{"formula": "amorphous InGaZnO4 of low density (5.24 g/cm³)", "case": "Zn atom (neighbours O at 1.88, 1.96 and 2.00 Å; nearest metal In at 3.02 Å; 2.09 Å from the defect) at an O vacancy (charge +1; the missing O was bonded to 1 In and 2 Zn; nearest metals Zn at 2.1 Å, Zn at 2.2 Å, In at 2.2 Å, Zn at 3.5 Å and In at 5.0 Å)", "xc": "LAK on r2SCAN geometries", "remark": "a learned potential made the glass; this form is never the stable one in HSE06", "net s spin on the atom (in its PAW sphere) [electrons]": 0.004, "net p spin on the atom (in its PAW sphere) [electrons]": 0.007, "net d spin on the atom (in its PAW sphere) [electrons]": 0.016}